{"compound": "Sn₄S₇Se", "space_group": "R3m", "system": "uniaxial [11̄00] strain of +1.5%", "method": "PBE0@PBE", "calculated band gap [eV]": 2.4}